{"compound": "anti-K2NiF4-type Ba4Sb2O", "method": "DFT-HSE06", "calculated min. direct gap [eV]": 1.19}
{"compound": "orthorhombic K2NaScSb2", "space_group": "Ibam", "method": "DFT-HSE06", "calculated band gap E_g [eV]": 1.50}
{"compound": "hexagonal La3ZrSb5", "space_group": "P63/mcm", "method": "r2SCAN+rVV10", "total magnetic moment per atom [μ_B/atom]": 0.00}
{"compound": "trigonal VSCl", "space_group": "P-3m1", "method": "r2SCAN+rVV10", "remark": "the magnetic order is undecided", "total magnetic moment per atom [μ_B/atom]": 0.67}
{"compound": "ReMn6N2H7", "space_group": "Fm-3m", "method": "r2SCAN+rVV10", "density ρ [g/cc]": 6.50, "signed distance to the hull of all other phases (positive above) [meV/atom]": 115, "energy of cohesion [eV per atom]": 3.54, "N(E_F) [per eV per atom]": 0.28}
{"compound": "tetragonal Na2PdH4", "space_group": "I4/mmm", "method": "DFT-r2SCAN", "calculated min. direct gap [eV]": 2.65}
{"compound": "monoclinic lithium iron nitride (Li3FeN2)", "space_group": "Pm", "method": "DFT-r2SCAN", "atomic volume [Å³ per atom]": 9.1}
{"compound": "orthorhombic Cs2CuAuF8", "space_group": "Immm", "method": "DFT-r2SCAN", "atomic volume [Å³ per atom]": 17.9}